B₃As₃N₈ in Pm / PET-OMat-S (machine-learned potential) / V/N 10.0 A^3/atom
PbSn4S5 in I4/mmm / DFT (PBEsol) / V/N 24.1 A^3/atom
ordered Pd₂Ge₀.₅Si₀.₅ in P6̄m2 / MACE-MPA-0 (machine-learned potential) (remark: without LO-TO splitting) / top zone-centre optical mode 265 1/cm
TiWO₅ in Pmn2₁, +1% biaxial strain parallel to (010), zero out-of-plane strain / PET-OMat-S (machine-learned potential) / E_strain 3.656 meV/atom / average in-plane stress (tensile positive) 4.196 GPa